Calculated properties

| crystal | system | functional | remark | result |
|---|---|---|---|---|
| substitutional F at the O site in amorphous InGaZnO4 quenched at 270 K/ps | O site, original bond lengths Ga–O 1.87 Å, Zn–O 2.03 and 2.05 Å, In–O 2.26 Å, E_F at the CBM, referenced to ½F2 and ½O2 | DFT-r2SCAN | a learned potential made the glass; not checked against measurements; one site in one model; includes a lasting rearrangement of the glass | energy required to form the defect in charge state +1 -1.06 eV |
| Cl⁻ formation from gaseous SiClI3 by electron-induced ion-pair dissociation, leaving SiI3⁺ | - | r²SCAN-D4//ωB97X-D3(BJ) | not checked against measurements | thermochemical threshold at 0 K 7.88 eV |
| extra O atom at an interstitial site near the amorphous HfO2/amorphous InGaZnO4 interface | distance to interface 1 = 1.4 Å, in a-InGaZnO4, CN(O) = 1 at q = +2, CN(Ga) = 1 and CN(Zn) = 3 at q = -2, E_F - E_VBM(a-InGaZnO4) = 0, μ referenced to O2 molecules | DFT-HSE06 | one site in one model; not checked against measurements | formation energy of the +1 charge state -0.29 eV |
| wurtzite gallium(III) nitride | nitrogen monovacancy next to iron at the gallium position, charge 0, spin 2, about Cs symmetry, nucleus: Ga with 4 N at 1.95 Å, 3.22 Å from the atom with the most spin | r²SCAN on HSE06 geometries | the isotropic part lacks core polarization; in a test radical the isotropic part was over 25% off the all-electron value | A_iso(⁶⁹Ga) 12.4 MHz; Ga-69 dipolar hyperfine constant A_dip (A∥ = A_iso + 2A_dip) 1.12 MHz |
| alpha-aluminium oxide | palladium interstitial | DD-RSH-CAM | a lower state may be missing; the guest may have taken a host atom's site; less sure for a partly filled d or f shell; the host's gap may be too wide; this method missed its lab check | (3+/4+) defect level above the top of the valence band 2.38 eV; (3+/4+) defect level below the bottom of the conduction band 7.60 eV; (2+/3+) defect level above the top of the valence band 3.58 eV; (2+/3+) defect level below the bottom of the conduction band 6.40 eV |
| gaseous SiF(OH) | name: fluoro(hydroxo)silicon | ωB97X-D3(BJ) | - | Hirshfeld charge of the silicon atom 0.36 e; Hirshfeld charge of the fluorine atom -0.23 e; q_Hirshfeld(OH) -0.13 e |
| bilayer of α-In2Se3 (fourfold side down) on α-In2Se3 (fourfold side up) midway between AcBbA BcCaB and AcBbA CaAbC stacking | vertical pressure P_z = 0.5 GPa, site labels in bottom-up order, uppercase anions | HSE06-D3(BJ) on r²SCAN+rVV10 geometries | not checked against measurements; a layer's own planes slip at some shifts, so it may keep its form only by symmetry; sensitive to the layer spacing, which this method didn't relax | energy (enthalpy) relative to AcBbA BcCaB stacking 35.99 meV per unit cell |
| amorphous GeS2 | one H2 molecule, at one cell's bottleneck, centred 2.71 Å from the nearest atom of the undisturbed glass, closest contact H to S 2.71 Å | PBE0-D3(BJ) on r²SCAN+rVV10 geometries | not checked against measurements; a learned potential made the glass | activation energy for permeation, from the gas phase to the top of the easiest path through the glass 0.04 eV; overall diffusion barrier along the optimal minimum-energy path (MEP) through the glass, referenced to the lowest-energy site 0.17 eV |